DFT results

a hydrogen-like model (on r²SCAN+rVV10's band mass) run on In3AlSb4 in P-43m, #215, Hf_In center (remark: a hydrogen-like estimate) finished: min(E_T − E_V, E_C − E_T) for the deepest defect level in HSE06 = 0.00 eV, Hf donor level below the conduction band minimum (HSE06) = 0.00 eV
r²SCAN+rVV10 run on CaY2O2 in I4/mmm, (105) surface finished: WF = 3.04 eV
DFT-r2SCAN run on ZnAlON in P4_2/m, #84 finished: net magnetic moment μ = 0.00 Bohr magnetons per atom
DFT-r2SCAN run on Ni9SiTe2 in P-4m2, #115 finished: ρ = 7.89 g/cm³, decomposition energy ΔE_d (compound minus competing phases) = 62 meV per atom, cohesive energy E_c = 4.41 eV/atom, total DOS at the Fermi energy = 0.73 per eV per atom
DFT-HSE06 run on magnetoplumbite-type SrGa12O19 finished: minimum direct CB1–CB2 splitting near the CBM (HSE06, up to 5 eV) = 0.26 eV
r²SCAN+rVV10 run on MgIn2SiP4(211) slab in I-42m, #121 finished: γ_surf = 1.04 J/m2
r²SCAN+rVV10 run on WTeSe in R3m finished: bulk modulus = 46 GPa
DFT-HSE06 run on CaBi2O4 in C2/m, #12 finished: calculated smallest valence-to-conduction band separation at the same k-point = 3.92 eV
DFT-HSE06 run on HgSb2O6 in P-31m, #162 finished: calculated bandgap = 2.17 eV
r²SCAN+rVV10 run on PrC12Br2 in Pmm2 finished: atomic volume = 14.2 Å³ per atom
DFT-r2SCAN run on GaZr4N3 in P63/mmc, (10-10) surface finished: γ_surf = 1.74 J/m2
r²SCAN, with faces that a learned potential relaxed and DFT didn't run on TiV4Ge3 in I4/mcm, #140, face: (0 0 1) finished: 5 nm particle formation energy from slabs optimized with a machine learning potential rather than DFT = -0.190 eV/atom
OFR2 run on MnCo3Ga4 in Im-3m, #229 finished: atomic volume = 11.7 Å³ per atom
DFT-HSE06 run on LiLa2VO6 in R-3, #148 finished: atomic volume = 11.5 Å³ per atom
DFT-r2SCAN run on NaCa3Mn6O16 in Cm, #8 (remark: the magnetic order is undecided) finished: maximum local moment m_max = 2.51 μ_B, spontaneous magnetization = 0.43 T, spin polarization ratio at the Fermi energy (absolute value) = 100 %, energy by which FM order is favored over the best competing order = -3 meV per magnetic atom
DFT-r2SCAN run on TiTaO4 in I41md finished: heat of formation = -3.15 eV/atom